Calculated properties

Ga4BP5 (I-4m2) was studied in PET-MAD-S 1.6 (machine-learned potential), where its volume equals 18.3 Å³/atom. Within r²SCAN, SrGa<sub>2</sub>Se<sub>2</sub>Te<sub>2</sub> (Cccm, No. 66) is found to have a density of 4.938 g/cm³, a mean distance to the nearest neighbour of 2.620 Å, a lattice constant a of 6.570 Å, a lattice constant b of 11.36 Å, a lattice constant c of 11.54 Å and a mean distance from the Sr site to its 8 nearest neighbours of 3.397 Å. Within LDA, KCdGaTe<sub>3</sub> (P1, No. 1) (remark: doubtful: the gap is so narrow that the bands may be inverted) is found to have a mean electron effective mass of 0.16 m_e. Na<sub>3</sub>Sr<sub>3</sub>P<sub>2</sub>Sb (P-62m, No. 189) was studied in GGA-PBEsol, where its hole mass (harmonic mean over directions) equals 0.353 m_e, its shear modulus (Hill average) equals 28.08 GPa, its Young's modulus (Hill average) equals 67.22 GPa, its elastic constant C11 equals 68.98 GPa and its elastic constant C12 equals 16.70 GPa.